Zr2BSb (P63/mmc)
functional: r2SCAN+rVV10
enthalpy of formation: -0.78 eV per atom